| Formula | Space group | System | Theory | Remark | Result |
|---|---|---|---|---|---|
| indium gallium oxide (amorphous, 3 In per 1 Ga) | - | O atom (bonded to 4 In; 3.06 Å from the defect) at interstitial H (charge -1; as H on metal; nearest metals In at 1.9 Å, In at 2.0 Å, Ga at 3.0 Å, In at 3.1 Å and In at 3.4 Å) | LAK on r²SCAN geometries | such values missed their lab check; a learned potential made the glass; usually not the lowest form at this charge; includes a lasting rearrangement of the glass | ¹⁷O quadrupolar coupling constant C_Q -2.15 MHz |
| OH-terminated amorphous Al2O3 (7.2 OH nm⁻²) | - | MoO2Cl2 adsorbed on a full inhibitor layer of 1,2-ethanedithiol (bound by ethanedithiol + OH* → C2H5S2* + H2O; 2.7 per nm²), less one molecule per cell,, 1.11 nm² cell, gas at 10 Pa | transition-state theory on ωB97M-V//r²SCAN+rVV10 | not checked against measurements; one patch of a glass that a learned potential made; the slab has a lower form; with estimated vibrations | log10 of the equilibrium fractional coverage of the molecular (non-dissociated) precursor state at 400 °C, ignoring its reactions -4.1 |
| Nb | Im-3m | interstitial O diffusion, under 1 bar of O2, as if the solution stayed dilute and no compound formed | r²SCAN+rVV10 + harmonic transition-state theory on rescaled r²SCAN geometries and vibrations | the same calculation in r2SCAN missed its lab check on diffusivities; beyond the dilute limit, so only a formal value | base-10 logarithm of the permeability in atoms per meter per second at 100 °C 61.9; base-10 logarithm of the permeability in atoms per meter per second at 400 °C 42.2; base-10 logarithm of the permeability in atoms per meter per second at 800 °C 33.2 |
| free pair of neutral antimony and iodine atoms | - | lowest electronic state found, head-on collision, by centre-of-mass energy | scalar-relativistic PBE0 | not checked against measurements | classical turning point at 1 eV 2.126 Å; classical turning point at 3 eV 2.034 Å; classical turning point at 10 eV 1.844 Å; classical turning point at 30 eV 1.595 Å; classical turning point at 100 eV 1.281 Å; classical turning point at 300 eV 1.012 Å |
| the reaction Al(hfac)(CH3)2* → Al(hfac)(CH3)* + CH3* on Al-terminated θ-CuAl2(001) | - | hfac: hexafluoroacetylacetonate | optB88-vdW//rev-vdW-DF2 | this method puts whole depositions too far uphill | ΔE of reaction with adsorbates at infinite separation -0.30 eV |
| the reaction MoCpN* → Mo(Cp)* + N* on Mo(111) | - | - | harmonic transition-state theory on rev-vdW-DF2 | this method missed its lab check on barriers | log₁₀ of the forward rate constant k_f (s⁻¹) at 200 °C 4.1; log₁₀ of the forward rate constant k_f (s⁻¹) at 300 °C 5.7; log₁₀ of the forward rate constant k_f (s⁻¹) at 400 °C 6.8; lg(k_rev/s⁻¹) at 300 °C, site-normalised, unit coverages 2.1 |
| vitreous InGaZnO4 | - | reaction Zn-O + H2O → Zn-OH + H-O of one molecule with one Zn-O bond, at one 1.89 Å bond picked as typical, with the attacked Zn bonded to 4 O, and the leaving O to 2 Ga and 1 Zn at angles of 114° and 128° to the bond | rev-vdW-DF2 on r²SCAN+rVV10 geometries | barely checked against measurements; a learned potential made the glass; other bonds change too; probably about 0.2 eV too low, to judge by coupled cluster on molecules; the search is unsure in glasses with a metal; the attacked bond doesn't fully break | E_TS (vs. free gas + empty glass) 1.41 eV |
| free pair of neutral iridium and mercury atoms | - | lowest electronic state found, spin-unrestricted | scalar-relativistic r²SCAN | - | S² expectation value at an internuclear distance of 1.6 Å 0.78; S² expectation value at an internuclear distance of 1.8 Å 0.80; S² expectation value at an internuclear distance of 2 Å 0.90; S² expectation value at an internuclear distance of 2.2 Å 3.77; S² expectation value at an internuclear distance of 2.4 Å 3.77; S² expectation value at an internuclear distance of 2.6 Å 3.77 |
| structurally rearranged amorphous SiO2 carrying free OH groups after adsorbing 5.5 HCl molecules per square nanometer | - | 1.45 nm² cell | r²SCAN+rVV10 | a rebuilt layer, which a real surface needn't reach; one patch of a glass that a learned potential made | mean net atomic charge (Bader) of added Cl with 1 Si neighbours -0.78 e; d(Cl-Si), mean for added Cl bonded to 1 Si 2.025 Å |
| the Σ61 (650)[001] symmetric tilt grain boundary in fcc Ir | - | - | r2SCAN meta-GGA | - | min. Ir-Ir interatomic distance, d_min 2.41 Å |
| a-In–Ga–Zn–O with cation ratio In:Ga:Zn = 1:1:2 | - | O atom (neighbours Ga at 1.82 Å (which has 4 O), Ga at 1.82 Å (4 O), In at 2.21 Å (6 O); 2.55 Å from the defect) at an O vacancy holding one H (charge +1; as H on metal; the missing O was bonded to 1 Ga and 2 Zn; nearest metals Zn at 1.7 Å, Zn at 1.8 Å, Ga at 2.6 Å, Zn at 3.1 Å and Ga at 3.2 Å) | HSE06 ΔSCF on r²SCAN geometries | not checked against measurements; a learned potential made the glass; without the cell's charged background, about 0.2 eV higher per unit of positive charge | O 1s core-level binding energy shift relative to the O average in the defect-free film 0.26 eV |
| silyl-transfer reaction InF3 + SiH4 → In(SiH3)F2 + HF in the gas phase | - | - | ωB97X-D3(BJ) | - | In-Si distance (new bond, first product) 2.51 Å; Mayer bond order of the new In-Si bond in the first product 0.95; In Hirshfeld charge (first product) 0.68 e; length of the newly formed H–F bond in the second product 0.93 Å; BO_Mayer(H–F) of the new bond in product 2 0.97 |
| beta-Si3N4 | - | interstitial S diffusion, path: the lowest for long-range travel along one line, charge 0 | HSE06 hybrid DFT | not checked against measurements | activation energy for migration 0.86 eV; migration volume (positive if pressure raises the barrier) -1.7 Å3; biaxial strain sensitivity of the activation energy for migration, (001) plane, tension positive 33 meV/%; lowest (signed) strain coefficient of the migration energy among orientations, under uniaxial tension along [100] -105 meV/%; maximum strain derivative of the migration barrier over orientations, uniaxial stress along [100] (tensile strain positive) 91 meV/% |
| clean (110) surface of NiAl | - | surface Al atom (bonded to 6 Ni and 2 Al, and to Cl of the adsorbate; 0.2 Å above the adsorbate-free surface's top heavy atom; one of 2 alike) beside intact adsorbed AlMeCl2, coverage 1.08 per nm² | r²SCAN+rVV10 | - | shortest Al–Ni bond 2.50 Å; max. Al-Ni bond distance 2.67 Å; shortest Al–Al bond 2.87 Å; d_max(Al–Al) 2.90 Å; Al–Cl bond length to the adsorbate 2.42 Å |
| bare W(110) | - | reaction MoCl5 → MoCl4* + Cl* at a full inhibitor layer of 1-hexyne (bound by BuCCH → C6H9* + ½ H2; 5.4 per nm²), 1.48 nm² cell | optB88-vdW//r²SCAN+rVV10 | not checked against measurements; an unconfirmed saddle; the top may be a constrained point on the way into the layer | energy of the transition state with respect to the separated reactants 0.88 eV; change in transition-state energy due to the inhibitor (inhibited − uninhibited, most favorable site on each) 6.87 eV |
| homolytic cleavage of the Se–O bond in gaseous SeO | - | - | B2GP-PLYP-D3(BJ)//ωB97X-D3(BJ) | not checked against measurements | BDE at 0 K 4.34 eV |